First-principles data

formula; space group; case; theory; remark; result
Mg-Ge co-doped wurtzite AlN with 16.7% Mg and 16.7% Ge on the cation sites; -; stress-free, one quasi-random Al32Mg8Ge8N48 cell; HSE06; not checked against measurements; "lattice constant a 3.148 Å; c-axis lattice parameter 5.043 Å"
IGZO; No. 10; substitutional Li on the Zn site (LiZn), Ga and Zn ordered in rows, charge 0, spin 1/2, about C1 symmetry, nucleus: O with 1 Li at 1.95 Å and 3 In at 2.13 to 2.14 Å, 2.84 Å from the atom with the most spin; HSE06; -; "a_iso(¹⁷O) -6.04 MHz; anisotropic ¹⁷O hyperfine coupling constant b (A∥ = a + 2b) -6.11 MHz; ¹⁷O nuclear quadrupole coupling e²Qq/h 2.72 MHz; nuclear quadrupole coupling asymmetry η 0.25; site spin magnetisation (Voronoi-cell integration) 0.033 electrons; PAW-sphere s spin population of the atom 0.001 electrons"
polar orthorhombic ZrO₂ whose cation sites are 3.12% Al and 3.12% Ga, with 1.56% of the O sites vacant to compensate; -; stress-free, one quasi-random Zr30AlGaO63 cell; HSE06; not checked against measurements; "lattice constant a 5.264 Å; lattice parameter b 5.042 Å; c-axis lattice parameter 5.072 Å"
β-Si₃N₄(0001) with NH₂ and NH coverages of 6.0 and 6.0 nm⁻²; -; "band of the N-H stretch of hydrogen-bonded NH bonded to two Si (the higher in wavenumber of 2 such; one mode per cell) at the reacting site after the step N-H* + Si(nPr)Cl3 → N-Si(nPr)Cl2* + HCl, 1.5 nm² cell"; rev-vdW-DF2; "such values missed their lab check in r2SCAN+rVV10; the product may have lower forms"; harmonic frequency 3165 1/cm
antiparallel bilayer of CdI2-type PbCl2 on InSe in AbbA CbA stacking; -; sites lettered from the bottom, anions in capitals, strained to a common lattice; r2SCAN+rVV10; not checked against measurements; "E − E(AbbA BaC) 4.84 meV per unit cell; interlayer spacing d (between the facing atomic planes) 2.993 Å; change in electrostatic potential from the bottom vacuum to the top vacuum 77.9 mV; rigid-layer shear (C) mode frequency 13.6 1/cm; rigid-layer LBM frequency 23.3 1/cm; areal density of electrons transferred from the bottom to the top layer -1.53 ×10¹² cm⁻²"
NH adsorbed on bare Ru(0001); -; coverage 0.99 per nm², intact; r2SCAN+rVV10; this method missed its lab check; energy of adsorption, negative when adsorption is favorable -5.28 eV
gas-phase reaction InMe(OH)2 → In(OH)2 + Me; -; -; r2SCAN-D4//PBE0-D3(BJ); not checked against measurements; reaction enthalpy for bond cleavage at 298 K 230.7 kJ/mol
Y substituting for Al at the (10-14) twin boundary in corundum Al2O3; -; charge 0, one solute atom per 0.67 nm²; GGA-PBEsol; "not checked against measurements; the fracture surfaces are metastable"; free-surface minus interface segregation energy per solute atom (Rice-Wang, negative = embrittling), with the most stable site on either fracture surface -1.04 eV
amorphous mixed oxide of indium, gallium and zinc in the atomic proportions 2:1:3; -; "O atom (neighbours Zn at 1.93 Å (which has 4 O), Zn at 1.96 Å (4 O), Zn at 2.00 Å (4 O), In at 2.29 Å (5 O); 2.48 Å from the defect) at an O vacancy (charge +2; the missing O was bonded to 1 In, 1 Ga and 2 Zn; nearest metals Zn at 2.1 Å, Zn at 2.1 Å, In at 2.4 Å, Ga at 2.6 Å and In at 3.0 Å)"; r2SCAN ΔSCF; "not checked against measurements; a learned potential made the glass; without the cell's charged background, about 0.2 eV higher per unit of positive charge"; ΔBE(O 1s) relative to the O mean in the defect-free film 0.41 eV
gaseous WOCl4(C2H4); -; name: tetrachloro(ethylene)oxotungsten; ωB97M-V without VV10//ωB97X-D3(BJ); not checked against measurements; mean static electronic polarisability 19.3 Å³
(0001) face of 4H-SiC with each surface silicon capped by a single OH group; -; "band of the Si-O stretch of OH bonded to Si (mixed with the motion of the slab's own bonds; the lower in wavenumber of 2 such; 11 modes per cell), 1.0 nm² cell"; GGA-PBEsol; an idealized termination; intensity-weighted band center in the harmonic approximation 833 1/cm
near-interface oxygen vacancy in a-HfO₂/a-InGaZn₄O₇; -; 5.5 Å into the amorphous InGaZn4O7 from interface 1, at a site bonded to 1 In + 3 Zn, Fermi level at the VBM of amorphous InGaZn4O7, against O2 molecules; HSE06; "one site in one model; not converged with the cell's size; not checked against measurements"; formation energy of the defect with charge q = +1 1.57 eV
elementary step MoO₂Cl₂* + SiI₃* → MoO₂Cl* + SiClI₃* on Si-terminated Mo₃Si(110); -; -; optB88-vdW//rev-vdW-DF2; this method puts whole depositions too far uphill; ΔrE for separately adsorbed species 0.11 eV
gaseous SiCl(OMe)3⁻; -; doublet, anion of: chlorotrimethoxysilane; ωB97X-D3(BJ); the ion is at best metastable; "minimum Hirshfeld α − β electron population of a single OMe ligand 0.04; highest net spin population on one methoxy moiety from Hirshfeld partitioning 0.10"
(111) face of bare iridium; -; ordered monolayer of the thiol C12H26S (R-SH → RS* + ½ H2, R = dodecyl), 3.93 molecules per nm², 1 per cell; rev-vdW-DF2; "not checked against measurements; a thicker slab probably binds a little more strongly"; "grafting energy per molecule from the vapour onto the ungrafted surface (favourable when negative) -2.73 eV; reaction energy per unit area relative to the uncoated surface and gas-phase molecules (negative = favorable) -10.7 eV/nm²"
m-phase Hf₀.₂₅Zr₀.₇₅O₂ (P21/c), uncompensated V_O site fraction 6.25%; -; stress-free, one quasi-random Zr24Hf8O60 cell; r2SCAN+rVV10; -; "average Born effective charge of Hf 5.48 e; average Born effective charge of Zr 4.94 e; average Born effective charge of O -2.71 e"